Simulation summary

Calculations on NbMoRuPt (space group Pmmm, orthorhombic) with DFT-r2SCAN yield an electron-phonon resistivity at 300 K of 11.7 μΩ cm.
Calculations on TaN2F4 (space group P-1, triclinic) (-3% axial strain in the [001] direction) with HSE12s yield a calculated band-gap energy of 0.00 eV.
Calculations on LiTlS (space group P3m1, trigonal) (+3.38% [0001]/[1-100] shear strain) with r²SCAN+D4 yield an E(ε) − E(0) of 0.353 meV atom⁻¹ and a shear stress τ of 0.151 GPa.
Calculations on CrB-type nickel monoboride (-4.5% axial strain in the [010] direction) with DFT-HSE06 yield an electronic density of states near the Fermi level (within about 0.2 eV) of 0.196 states/eV per atom, a mean Fermi speed of 6.427 10⁵ m/s, an E(ε) − E(0) of 21.10 meV atom⁻¹ and a uniaxial stress σ (positive in tension) of -20.17 GPa.
With DFT (LDA), we obtain for Al4N3P (space group Pm, monoclinic) a cell volume per atom of 12.2 Å^3/atom.
With DFT (LDA), we obtain for NaLi2AsBr6 (space group R-3, rhombohedral) a hole effective mass (harmonic mean over directions) of 2.726 m₀.
With DFT-PBEsol, we obtain for La2Ru4ZnSi3 (space group P-4m2, tetragonal) a cell volume per atom of 17.4 Å^3/atom.
Calculations on KCl2 (space group C2/m, monoclinic) with DD-r²SCANH yield a calculated band-gap energy of 5.27 eV.
Calculations on CsNa2SbO4 (space group I-42m, tetragonal) with DFT-PBEsol yield a bulk modulus K of 39 GPa.
With r²SCAN+SOC, we obtain for CrIr5 (space group Cmmm, orthorhombic) a net magnetic moment μ of 0.19 μB/atom.
With PBEsol0, we obtain for Sr4SbAs (space group Cmcm, orthorhombic) a cell volume per atom of 34.2 Å^3/atom.
With DFT-HSE06, we obtain for YAuS2 (space group R-3m, rhombohedral) a calculated E_g^dir of 3.606 eV.
Calculations on Mg2Hf3GeO10 (space group Cm, monoclinic) with DFT-r2SCAN yield a conduction-band effective mass of 0.63 m₀.
Calculations on FrAgCu2Se2 (space group C2/m, monoclinic) (biaxially strained by +1% in the (010) plane) with DFT-PBEsol yield an E(ε) − E(0) of 0.615 meV atom⁻¹ and a mean in-plane stress σ_∥ (positive = tensile) of 0.325 GPa.
Calculations on Al4BSb5 (space group Imm2) with DFT-HSE06 yield a calculated band-gap energy of 1.05 eV.
With PET-OMAD-S+D3(BJ) (machine-learned potential), we obtain for YAgS2 (space group P-3m1, trigonal) (remark: without LO-TO splitting) a maximum zone-center phonon frequency (no LO-TO splitting) of 289 cm-1.
Calculations on Sr3SSe2 (space group P-3m1, trigonal) with HISS yield a calculated E_g^dir of 4.113 eV, a hole effective mass (harmonic mean over directions) of 0.512 m₀, a modulus of rigidity (Hill average) of 31.99 GPa, a Young's modulus (Voigt–Reuss–Hill average) of 78.58 GPa, an elastic stiffness coefficient c11 of 88.36 GPa and an elastic stiffness coefficient c12 of 24.76 GPa.
Calculations on In2Ga2PAs3 (space group R3m, rhombohedral) (under 4 GPa) with HSEsol yield a calculated band-gap energy of 0.75 eV.
With rVV10, we obtain for GaSnSe3 (space group P-31m, trigonal) (biaxially strained by +0.75% in the (0001) plane) a lowest optical-branch frequency at the BZ center (negative for an imaginary mode) of 28.95 cm-1.
With DFT-r2SCAN, we obtain for Y2Zr2Ag (space group I4/mmm, tetragonal) a cell volume per atom of 25.1 Å^3/atom.
With DFT-PBEsol, we obtain for β-silver tetraiodocadmate (space group I-42m, tetragonal) a ΔE_f of -0.53 eV/atom.
Calculations on Ti6P (space group P-31m, trigonal) with PET-OMAD-S (machine-learned potential) yield a bulk modulus K of 108 GPa.
Calculations on Sc2N (space group I41/amd) with DFT-PBEsol (remark: without LO-TO splitting) yield a maximum zone-center phonon frequency (no LO-TO splitting) of 481 cm-1.
Calculations on Zn3In3As2PTe3 (space group Cm, monoclinic) with vdW-DF2 yield a mixing energy relative to ZnInAsTe and ZnInPTe in the R3m structure of 0.144 meV atom⁻¹.